Computed values

With r²SCAN, we obtain for O vacancy near the amorphous HfO₂/amorphous InGaZn₄O₇ interface (0.2 Å into the amorphous HfO2 from interface 1, total charge +2, reaction: H in the O vacancy + H on a nearby anion → the vacancy + H2) (remark: one path at one site in one model; not checked against measurements) an activation energy of the forward reaction of 0.93 eV, an activation energy of the reverse reaction of 1.17 eV and a reaction energy (negative = exothermic) of -0.24 eV. With RPBE, we obtain for a regular Hf-O bond near the interface of amorphous HfO2 on monolayer WSe2 (2.4 Å into the amorphous HfO2 from interface 1, total charge 0, reaction: Hf-O + H2O → Hf-OH + H-O) (remark: one path at one site in one model; not checked against measurements) an activation energy of the forward reaction of 1.01 eV. With LC-ωPBE, we obtain for an N dangling bond (backed by three Ga) near the interface of Si3N4 on the polar faces of GaN (0.8 Å into the GaN from interface 2, the N face, (000-1), of GaN against Si3N4, total charge 0, reaction: N• + H2 → N-H + H) (remark: one path at one site in one model; the released atom ends up bonded, not free; the reactants have a lower arrangement; not checked against measurements) an activation energy of the forward reaction of 0.35 eV. Calculations on a silicon dangling bond back-bonded to three silicon atoms near the interface of HfSiO₄ with Si(001) (0.6 Å into the Si from interface 1, the upper (001) face of Si against HfSiO4, total charge 0, reaction: Si-H → bare Si + H in a nearby bond) with HISS (remark: one path at one site in one model; the same calculation in HSE06 missed its lab check) yield an activation energy of the forward reaction of 2.82 eV, an activation energy of the reverse reaction of 1.12 eV and a reaction energy (negative = exothermic) of 1.70 eV. With r²SCAN, we obtain for O vacancy near the amorphous HfO₂/amorphous In₃GaZn₂O₈ interface (1.4 Å into the amorphous HfO2 from interface 2, total charge +2, reaction: H in the O vacancy + H on a nearby anion → the vacancy + H2) (remark: one path at one site in one model; the H2 is bound to the site; an end point may not be fully relaxed; may include a change elsewhere in the stack; the path dips below its start; not checked against measurements) an activation energy of the forward reaction of 1.25 eV and a reaction energy (negative = exothermic) of 0.90 eV. Calculations on a Si dangling bond back-bonded to three C atoms near the Al₂O₃/4H-SiC(0001) interface (0.9 Å into the 4H-SiC from interface 1, the Si face, (0001), of 4H-SiC against Al2O3, total charge +1, reaction: Si-H + H on an anion → bare Si + H2) with HSE06 (remark: one path at one site in one model; the H2 is bound to the site; a doubtful saddle; no saddle lies above both ends; this method missed its lab check) yield an activation energy of the forward reaction of 1.27 eV. With HISS, we obtain for a Si dangling bond backed by three Si atoms near the interface of SiO₂ on Si₀.₇₅Ge₀.₂₅(001) under strain to Si (0.8 Å into the Si0.75Ge0.25 from interface 2, total charge 0, reaction: Si-H → H in one of that atom's back bonds) (remark: one path at one site in one model; the same calculation in HSE06 missed its lab check) an activation energy of the forward reaction of 1.88 eV, an activation energy of the reverse reaction of 0.37 eV and a reaction energy (negative = exothermic) of 1.51 eV. With HSE06, we obtain for a Si dangling bond (backed by three C) near the interface of nitrided SiO2 on the polar faces of 4H-SiC (0.7 Å into the 4H-SiC from interface 1, the Si face, (0001), of 4H-SiC against nitrided SiO2, total charge 0, reaction: Si-H → bare Si + H on a nearby anion) (remark: one path at one site in one model; this method missed its lab check) an activation energy of the forward reaction of 3.70 eV, an activation energy of the reverse reaction of 0.21 eV and a reaction energy (negative = exothermic) of 3.49 eV. With HISS, we obtain for an unsaturated Si bond (backing atoms Ge, Ge, O) in the vicinity of the boundary between HfO₂/SiO₂ and Si₀.₇₅Ge₀.₂₅(001) constrained to the Si in-plane lattice parameter (0.4 Å into the Si0.75Ge0.25 from interface 4, the lower (001) face of Si0.75Ge0.25 against SiO2, total charge +1, reaction: Si-H + H in a bond of the channel → bare Si + H2) (remark: one path at one site in one model; the same calculation in HSE06 missed its lab check) an activation energy of the forward reaction of 1.40 eV, an activation energy of the reverse reaction of 0.91 eV and a reaction energy (negative = exothermic) of 0.48 eV. With HSE06, we obtain for a Si dangling bond (backed by three Si, a centre of the Pb family) near the interface of Si(001)/Si₂N₂O system (0.8 Å into the Si from interface 1, total charge 0, reaction: Si-H + HF → Si-F + H2) (remark: one path at one site in one model; an end point may not be fully relaxed; more than one step, with one saddle converged; the path dips below its start; not checked against measurements) an activation energy of the forward reaction of 0.43 eV. With HISS, we obtain for a Si dangling bond (backed by three Si, a model of the Pb1 centre) near the interface of Si(001)/Si₄O₅N₂ system (1.0 Å into the Si from interface 2, total charge 0, reaction: among the atoms of Si-F + H2O, a step that breaks Si-F and Si-O and forms Si-O and Si-F) (remark: one path at one site in one model; a more direct path may be much lower; not checked against measurements) an activation energy of the forward reaction of 2.55 eV and an activation energy of the reverse reaction of 1.59 eV. Calculations on near-interface regular oxygen atom, a-Al₂O₃ on a-InGa₃Zn₂O₈ (0.4 Å into the amorphous Al2O3 from interface 2, total charge +1, reaction: O-H → H on another O, sought towards the channel's middle) with HSE06 (remark: one path at one site in one model; the start is hardly a minimum; not checked against measurements) yield an activation energy of the forward reaction of 0.01 eV and a reaction energy (negative = exothermic) of -0.90 eV. With HSE06, we obtain for a •N≡Si2Ga center near the Si₃N₄ interface with polar Al₀.₂₅Ga₀.₇₅N surfaces (1.1 Å into the amorphous Si3N4 from interface 1, the metal face, (0001), of Al0.25Ga0.75N against Si3N4, total charge 0, reaction: N-H + H′2 → N-H′ + HH′) (remark: one path at one site in one model; an end point may not be fully relaxed; more than one step, with one saddle converged; the path dips below its start; not checked against measurements) an activation energy of the forward reaction of 1.67 eV. Calculations on an unsaturated bond on a Ga atom bonded to three N atoms, close to the interface of SiO₂ on the polar faces of Al₀.₂₅Ga₀.₇₅N (0.6 Å into the Al0.25Ga0.75N from interface 1, the metal face, (0001), of Al0.25Ga0.75N against SiO2, total charge 0, reaction: Ga• + HCl → Ga-Cl + H) with HSE06 (remark: one path at one site in one model; the released atom ends up bonded, not free; an end point may not be fully relaxed; may include a change elsewhere in the stack; more than one step, with one saddle converged; the path dips below its start; not checked against measurements) yield an activation energy of the forward reaction of 0.34 eV. With RPBE, we obtain for a singly coordinated O bonded to one Hf near the a-HfO₂/monolayer WS₂ interface (1.4 Å into the amorphous HfO2 from interface 1, total charge 0, reaction: O-H + H′2 → O-H′ + HH′) (remark: one path at one site in one model; more than one step, with one saddle converged; not checked against measurements) an activation energy of the forward reaction of 1.60 eV and an activation energy of the reverse reaction of 1.52 eV. With HSE06, we obtain for a near-interface Si dangling bond with two O and one Si back-bonds at SiO₂ on Si(110) (1.4 Å into the amorphous SiO2 from interface 1, total charge 0, reaction: Si-H → H in one of that atom's back bonds) (remark: one path at one site in one model; the bonds that change differ from those named; a lower spin state wasn't relaxed; this method missed its lab check) an activation energy of the forward reaction of 2.75 eV and an activation energy of the reverse reaction of 0.97 eV. With LC-ωPBE, we obtain for a Ge-centred dangling bond with Si₂Ge back-bonds near the SiO₂/Si₀.₅Ge₀.₅(001) interface with Si₀.₅Ge₀.₅ at its own relaxed lattice constant (0.9 Å into the Si0.5Ge0.5 from interface 1, total charge 0, reaction: Ge• + H2O → Ge-OH + H) (remark: one path at one site in one model; the released atom ends up bonded, not free; not checked against measurements) an activation energy of the forward reaction of 1.25 eV. Calculations on a silicon dangling bond back-bonded to three silicon atoms near the interface of HfO₂ with Si(001) (0.6 Å into the Si from interface 1, the upper (001) face of Si against HfO2, total charge 0, reaction: Si• + H2O → Si-OH + H) with HSE06 (remark: one path at one site in one model; the released atom ends up bonded, not free; an end point may not be fully relaxed; more than one step, with one saddle converged; not checked against measurements) yield an activation energy of the forward reaction of 1.51 eV and an activation energy of the reverse reaction of 1.16 eV. With HSE06, we obtain for an O vacancy near the interface of amorphous Al₂O₃ on bixbyite In₂O₃(001) (0.0 Å into the amorphous Al2O3 from interface 2, total charge 0, reaction: the O vacancy + H2 → 2 H on its cations) (remark: one path at one site in one model; not checked against measurements) an activation energy of the forward reaction of 0.37 eV, an activation energy of the reverse reaction of 0.73 eV and a reaction energy (negative = exothermic) of -0.36 eV. With r²SCAN, we obtain for regular bond between two germanium atoms near the Ge(001)/GeO₂ interface (1.1 Å into the Ge from interface 1, total charge 0, reaction: Ge-Ge + HF → Ge-F + H-Ge) (remark: one path at one site in one model; more than one step, with one saddle converged; not checked against measurements) an activation energy of the forward reaction of 2.47 eV and an activation energy of the reverse reaction of 1.21 eV. With RPBE, we obtain for regular Si-O bond near the a-ZrO₂/a-SiO₂ interface (1.4 Å into the amorphous SiO2 from interface 1, total charge 0, reaction: Si-O + H2 → Si-H + H-O) (remark: one path at one site in one model; not checked against measurements) an activation energy of the forward reaction of 3.87 eV. With HSE06, we obtain for near-interface regular oxygen atom, a-SiO₂ on a-InGaZnO₄ (3.0 Å into the amorphous SiO2 from interface 2, total charge +1, reaction: O-H → H on another O, sought towards the channel's middle) (remark: one path at one site in one model; not checked against measurements) an activation energy of the forward reaction of 0.12 eV, an activation energy of the reverse reaction of 0.33 eV and a reaction energy (negative = exothermic) of -0.21 eV. Calculations on a dangling bond on an N atom bonded to two Si, near the Si₃N₄–Si(001) interface (0.1 Å into the Si from interface 2, total charge 0, reaction: N-H → bare N + H in a nearby bond) with HSE06 (remark: one path at one site in one model; not checked against measurements) yield an activation energy of the forward reaction of 2.70 eV, an activation energy of the reverse reaction of 0.93 eV and a reaction energy (negative = exothermic) of 1.77 eV. With HISS, we obtain for near-interface regular oxygen atom, a-Al₂O₃ on a-In₃GaZn₂O₈ (0.4 Å into the amorphous Al2O3 from interface 1, total charge +1, reaction: O-H → H on another O, sought towards the channel's middle) (remark: one path at one site in one model; may include a change elsewhere in the stack; not checked against measurements) an activation energy of the forward reaction of 0.05 eV, an activation energy of the reverse reaction of 1.13 eV and a reaction energy (negative = exothermic) of -1.08 eV.